YCo3Sn2 [P6/mmm] was studied in DFT (r2SCAN), where its slowest magnon speed equals 28 km/s.
Within DFT (r2SCAN), AuBa$_{3}$In$_{2}$ [C2/c, No. 15] is found to have a field gradient Vzz (Au) of -38.6 ×10²¹ V/m², a field gradient's asymmetry (Au) of 0.22, a quadrupole coupling size (Au) of 510 MHz and a highest NQR line (Au) of 257 MHz.
The 197Au Mössbauer spectrum of Zr4Au2In5 [P2/m] was studied in DFT (r2SCAN), where its quadrupole splitting (Au) equals 1.87 mm/s, its field gradient Vzz (Au) equals 16.5 ×10²¹ V/m² and its field gradient's asymmetry (Au) equals 0.65.
A substitutional O impurity at the N site (ON) in AlIn$_{2}$N$_{3}$ [Cmc2$_{1}$, No. 36] (Wyckoff position 8b (0.15, 0.18, 0.6), chemical potentials fixed by the host's decomposition products) was studied in r²SCAN with HSE06 band edges (remark: further charges may be stable), where its formation energy with Fermi level at valence band top (charge 0) equals 0.64 eV.
Within DFT (r2SCAN), CaGeS2 [Pmc21] is found to have a rms displacement at 298 K (Ca, a) of 0.092 Å, a rms displacement at 298 K (Ca, b) of 0.098 Å, a rms displacement at 298 K (Ca, c) of 0.128 Å, a rms displacement at 298 K (Ge, a) of 0.108 Å, a rms displacement at 298 K (Ge, b) of 0.109 Å and a rms displacement at 298 K (Ge, c) of 0.090 Å.
Within DFT (r2SCAN), B$_{4}$IrLa$_{2}$Rh$_{4}$ [Fmmm, No. 69] is found to have a quadrupole coupling size (Ir) of 398 MHz and a highest NQR line (Ir) of 225 MHz.
Within DFT (r2SCAN), recoil-free γ-ray resonance absorption by gold-197 in AuCrSe$_{2}$ [R-3m, No. 166] is found to have a quadrupole splitting (Au) of -4.41 mm/s, a field gradient Vzz (Au) of -41.6 ×10²¹ V/m² and a field gradient's asymmetry (Au) of 0.00.
FeRb$_{3}$Se$_{4}$ [C2, No. 5] was studied in r²SCAN+rVV10 shifted to the HSE06 gap, where its theoretical onset above band gap equals 0.04 eV, its onset of direct absorption at 10 per μm equals 2.19 eV, its direct absorption at 589 nm equals 6.4 per μm and its efficiency of an ideal solar cell 0.5 μm thick by direct absorption equals 26.8 %.
Within DFT (r2SCAN), a NbN contact to Ge(111) is found to have an interface energy of 1.30 J/m².
Within DFT (r2SCAN), AuCu$_{3}$Sn$_{4}$Sr$_{2}$ [P-4m2, No. 115] is found to have a quadrupole coupling size (Au) of 38.0 MHz and a highest NQR line (Au) of 19.0 MHz.
the monoclinic Te$_{2}$O$_{5}$(001)/InSe(0001) (P-6m2) interface was studied in r²SCAN+rVV10, where its interface dipole equals 0.06 eV.
InIrMg [Pmmm, No. 47] was studied in DFT (r2SCAN), where its quadrupole coupling size (Ir) equals 358 MHz and its highest NQR line (Ir) equals 195 MHz.
Within r²SCAN+rVV10 with HSE06 band edges, Pbam PbZrO3(100) on C2/m BiSe2(100) is found to have a valence offset (film less substrate) of -1.52 eV and a conduction offset (film less substrate) of 1.24 eV.
Mn2FeAl [P4mm] was studied in r²SCAN+SOC, where its orbital moments (spins along c, Fe) equals 0.052 μB and its orbital moments (spins along a, Fe) equals 0.056 μB.
Holes in K$_{4}$P$_{3}$ [Cmcm, No. 63] was studied in r²SCAN+SOC (remark: The undoped crystal's own electrons and holes change the coefficient by 10 μV/K or more up to 10²¹ per cm³ at 300 K, up to 10²¹ at 600 K and up to 10²¹ at 900 K, and the second set's often at heavier doping and lower temperature too. Those values, of which some even have their sign reversed, hang on the overlap, and on giving electrons and holes the same relaxation time. r2SCAN can close a real gap. HSE06 gives these bands no gap), where its Seebeck coefficient at 300 K (doping 1e+18 per cm³) equals 2 μV/K, its Seebeck coefficient at 300 K (doping 1e+19 per cm³) equals 2 μV/K and its Seebeck coefficient at 300 K (doping 1e+20 per cm³) equals 2 μV/K.
Recoil-free γ-ray resonance absorption by gold-197 in Au$_{2}$InY$_{2}$ [P4/mbm, No. 127] was studied in DFT (r2SCAN), where its quadrupole splitting (Au) equals 2.14 mm/s, its field gradient Vzz (Au) equals 18.7 ×10²¹ V/m² and its field gradient's asymmetry (Au) equals 0.71.
CdHg$_{2}$MgTe$_{4}$ [I-42m, No. 121] was studied in r²SCAN+rVV10, where its field gradient Vzz (Hg) equals -0.66 ×10²¹ V/m² and its field gradient's asymmetry (Hg) equals 0.00.
Al$_{2}$CuFePt$_{2}$Ti$_{2}$ [P-4m2, No. 115] was studied in r²SCAN+SOC, where its orbital moments (spins along c, Fe) equals 0.021 μB and its orbital moments (spins along a, Fe) equals 0.021 μB.
Ca$_{3}$NS [C2/c, No. 15] was studied in DFT (r2SCAN), where its volume equals 23 Å³/atom.
Ba$_{2}$InO$_{6}$Pd [Fm-3m, No. 225] was studied in hybrid DFT (HSE06), where its theoretical band gap equals 0.2 eV.
Within DFT (r2SCAN), amorphous Co79Y21 (remark: a learned potential made the glass; the density missed its lab check) is found to have a mean coordination by solid-angle shells of 11.980 and a mean bond length by solid-angle shells of 2.724 Å.
N-type carriers in PbSb$_{2}$Te$_{4}$ [R-3m, No. 166] was studied in r²SCAN+SOC (remark: The undoped crystal's own electrons and holes change the coefficient by 10 μV/K or more up to 10¹⁸ per cm³ at 300 K, up to 10¹⁹ at 600 K and up to 10²⁰ at 900 K, and the second set's often at heavier doping and lower temperature too. Those values, of which some even have their sign reversed, hang on the gap, and on giving electrons and holes the same relaxation time. r2SCAN can close a real gap. HSE06 gives these bands a gap of 0.12 eV), where its Seebeck coefficient at 600 K (doping 1e+18 per cm³) equals -16 μV/K.
the cubic BaS(100)/SiO$_{2}$(001) (P4$_{1}$2$_{1}$2) interface was studied in r²SCAN+rVV10, where its work of separation equals 0.54 J/m² and its interface dipole equals -1.39 eV.
Vanadium on the La site in monoclinic lanthanum vanadate was studied in r²SCAN with HSE06 band edges, where its zero phonon line (hole capture at charge 0) equals 2.59 eV, its relaxation energy (hole capture at charge 0) equals 1.05 eV, its mean phonon energy (hole capture at charge 0) equals 68 meV, its lower bound on the Huang Rhys factor (hole capture at charge 0) equals 15.5, its classical barrier to nonradiative capture (hole capture at charge 0) equals 0.56 eV and its emission peak if radiative (hole capture at charge 0) equals 1.54 eV.
Within DFT (r2SCAN), InMnAg₂S₄ [I-4, tetragonal] is found to have a rms displacement at 298 K (Ag, c) of 0.179 Å, a rms displacement at 298 K (Ag, perpendicular to c) of 0.166 Å, a rms displacement at 298 K (Mn, c) of 0.127 Å, a rms displacement at 298 K (Mn, perpendicular to c) of 0.131 Å, a rms displacement at 298 K (In, c) of 0.135 Å and a rms displacement at 298 K (In, perpendicular to c) of 0.135 Å.
Cr on Cu's site in Cu2HgSiTeS3 [Cm] was studied in hybrid DFT (HSE06), where its transition level above valence band (+1/0) equals 0.90 eV, its transition level below conduction band (+1/0) equals 0.30 eV, its transition level above valence band (0/-1) equals 1.12 eV and its transition level below conduction band (0/-1) equals 0.09 eV.
Within hybrid DFT (HSE06), a Ta vacancy (VTa) in S$_{3}$TaTl [Pnma, No. 62] is found to have a transition level above valence band (+1/-1) of 0.52 eV and a transition level below conduction band (+1/-1) of 0.57 eV.
Within r²SCAN with HSE06 band edges, a W self-interstitial ($\mathrm{W_{i}}$) in N$_{3}$ScW [R3c, No. 161] (host decomposition products as atomic reservoirs) (remark: further charges may be stable) is found to have a formation energy with Fermi level in mid gap of -1.61 eV.
Mg$_{2}$MnO$_{6}$V [P1, No. 1] was studied in r²SCAN+SOC, where its orbital moments (spins along [−0.65 −0.04 1], Mn) equals -0.005 μB and its orbital moments (spins along [−0.65 −0.04 1], V) equals -0.004 μB.
Within r²SCAN+SOC, CCoGaY$_{2}$ [P4/mmm, No. 123] is found to have an orbital moments (spins along c, Ga) of -0.002 μB and an orbital moments (spins along a, Ga) of -0.001 μB.
Au$_{2}$HfPd$_{3}$ [Cmmm, No. 65] was studied in DFT (r2SCAN), where its quadrupole coupling size (Au) equals 144 MHz and its highest NQR line (Au) equals 71.8 MHz.
Within DFT (r2SCAN), recoil-free γ-ray resonance absorption by iridium-193 in Fe$_{4}$GaIr$_{2}$Si [P-4m2, No. 115] is found to have a quadrupole splitting (Ir) of -0.03 mm/s.